Within r2SCAN, MgPd$_{3}$O$_{4}$ (P-43n) is found to have a density of 7.41 g/cm³, an energy above competing phases of 63 meV/atom and a cohesive energy of 4.29 eV/atom.
NbI$_{3}$F$_{2}$ (P2$_{1}$/m) was studied in r2SCAN+D4, where its density equals 4.47 g/cm³ and its energy above competing phases equals 67 meV/atom.
Lu$_{2}$Hf$_{2}$S$_{3}$ (P-3m1) (spin-unpolarized) was studied in PBE, where its density equals 9.70 g/cm³, its cohesive energy equals 5.70 eV/atom and its states at Fermi level equals 0.63 per eV per atom.
Within r2SCAN, ScVO$_{4}$ (P3$_{1}$12) is found to have a density of 3.04 g/cm³ and a cohesive energy of 6.36 eV/atom. Measurements on ScVO4 (I41/amd) find a density of 3600 kg/m³.
ZnPtF$_{6}$ (R-3) was studied in r2SCAN, where its density equals 6.32 g/cm³, its energy above competing phases equals -85 meV/atom and its cohesive energy equals 3.51 eV/atom. Experiment gives it a density of 6.31 g/cm³ (LiSbF6 type, powder).
Within r2SCAN, GdMo$_{2}$SiC (Cmcm) is found to have a density of 7.92 g/cm³, a cohesive energy of 5.97 eV/atom and a states at Fermi level of 0.44 per eV per atom.
Within r2SCAN+D4, HClO$_{3}$ (P1) is found to have a density of 1.96 g/cm³ and an energy above competing phases of 272 meV/atom.
Within rev-vdW-DF2, Li$_{2}$B$_{2}$O$_{3}$F$_{2}$ (P321) is found to have a density of 2.01 g/cm³ and an energy above competing phases of 163 meV/atom.
Within r2SCAN+U, Al$_{3}$BO$_{6}$ (P-1) is found to have a density of 3.62 g/cm³.
Be18Al2SiC11 (P-3m1) was studied in r2SCAN, where its density equals 2.59 g/cm³, its energy above competing phases equals 16 meV/atom and its cohesive energy equals 5.39 eV/atom.
Re$_{2}$Ru$_{5}$B$_{13}$ (P-6m2) was studied in r2SCAN, where its density equals 9.35 g/cm³, its energy above competing phases equals 0 meV/atom, its cohesive energy equals 6.73 eV/atom and its states at Fermi level equals 0.22 per eV per atom.
Within r2SCAN+U, Sr$_{3}$PbMn$_{4}$O$_{12}$ (Im-3m) is found to have a density of 6.63 g/cm³ and an energy above competing phases of 68 meV/atom.
MnTe (F-43m) was studied in r2SCAN+rVV10, where its density equals 4.91 g/cm³, its energy above competing phases equals 17 meV/atom and its cohesive energy equals 3.52 eV/atom. As measured, MnTe (P63/mmc) has a cohesive energy of 3.03 eV per atom (heats of formation). As measured, MnTe (hexagonal, P63/mmc) has a density of 6 g/cm³ (298 K).
lautite (CuAsS) was studied in PBE, where its density equals 4.74 g/cm³, its energy above competing phases equals -22 meV/atom, its cohesive energy equals 3.37 eV/atom and its states at Fermi level equals 0.04 per eV per atom. In the lab, CuAsS (lautite, Pna21) shows a density of 4.9 g/cm³.
ZrTiPt$_{2}$Si$_{2}$ (Pmn2$_{1}$) was studied in r2SCAN, where its density equals 10.40 g/cm³, its energy above competing phases equals 14 meV/atom, its cohesive energy equals 6.32 eV/atom and its states at Fermi level equals 0.12 per eV per atom.
Within r2SCAN, CoZnAl (Fdd2) is found to have a density of 6.75 g/cm³, a cohesive energy of 3.44 eV/atom and a states at Fermi level of 0.098 per eV per atom.
HfTiMn$_{2}$Al$_{2}$ (Imm2) was studied in r2SCAN, where its density equals 6.75 g/cm³, its cohesive energy equals 4.47 eV/atom and its states at Fermi level equals 0.635 per eV per atom.
GdAuAl$_{4}$Ge$_{2}$ (R-3m) was studied in r2SCAN, where its density equals 6.33 g/cm³, its energy above competing phases equals -13 meV/atom, its cohesive energy equals 4.20 eV/atom and its states at Fermi level equals 0.19 per eV per atom.
Ca$_{3}$CuOsO$_{6}$ (R-3c) was studied in r2SCAN, where its density equals 5.78 g/cm³ and its cohesive energy equals 5.43 eV/atom.
KNp$_{2}$O$_{6}$ (P4/mmm) was studied in r2SCAN, where its density equals 6.86 g/cm³, its energy above competing phases equals 99 meV/atom, its cohesive energy equals 5.92 eV/atom and its states at Fermi level equals 0.35 per eV per atom.
Within r2SCAN+U, La2CoO4 (I4/mmm) is found to have a density of 6.51 g/cm³.
Within r2SCAN+rVV10, CsLiCl$_{2}$ (P-4m2) is found to have a density of 3.24 g/cm³, an energy above competing phases of 25 meV/atom and a cohesive energy of 3.47 eV/atom.
Within r2SCAN+rVV10, PtO$_{2}$ (P-31m) (spin-unpolarized) is found to have a density of 11.89 g/cm³ and a cohesive energy of 4.51 eV/atom. Experiment gives PtO2 (phase not stated) a density of 10200 kg/m³, or 10.2 g/cm³ (298 K).
Within PBE, Sc$_{5}$Si$_{3}$ (I4/mcm) is found to have a density of 3.27 g/cm³, an energy above competing phases of 62 meV/atom, a cohesive energy of 4.99 eV/atom and a states at Fermi level of 1.25 per eV per atom. Experiment gives Sc5Si3 (Mn5Si3 type, P63/mcm) a density of 3.3 g/cm³.
RbLiSe (P4/nmm) was studied in PBE, where its density equals 3.49 g/cm³, its energy above competing phases equals -24 meV/atom and its cohesive energy equals 2.86 eV/atom.
LiB$_{3}$O$_{5}$ (C222$_{1}$) was studied in r2SCAN, where its density equals 3.15 g/cm³, its energy above competing phases equals 217 meV/atom and its cohesive energy equals 6.19 eV/atom. Experiment gives LiB3O5 (Pna21) a density of 2.47 g/cm³ (298 K).
Within r2SCAN+D3, BiAuSeCl$_{2}$ (Cmcm) is found to have a density of 7.22 g/cm³ and an energy above competing phases of 74 meV/atom.
SiCH5Cl (#36) was studied in r2SCAN+D4, where its density equals 1.18 g/cm³ and its energy above competing phases equals 27 meV/atom.
Within r2SCAN+D3, RbSbAsF$_{7}$ (P2$_{1}$) is found to have a density of 3.87 g/cm³.
KMnVF$_{6}$ (Imma) was studied in r2SCAN+U, where its density equals 2.97 g/cm³ and its energy above competing phases equals 40 meV/atom.
LiSc$_{2}$SbO$_{6}$ (Pmn2$_{1}$) was studied in r2SCAN, where its density equals 4.48 g/cm³, its energy above competing phases equals -5 meV/atom and its cohesive energy equals 5.78 eV/atom.
Within r2SCAN, HgSO$_{4}$ (Pmn2$_{1}$) is found to have a density of 6.39 g/cm³, an energy above competing phases of -65 meV/atom and a cohesive energy of 3.60 eV/atom. In experiments on HgSO4 (Pmn21), the density is 6.47 g/cm³ (orthorhombic, 298 K).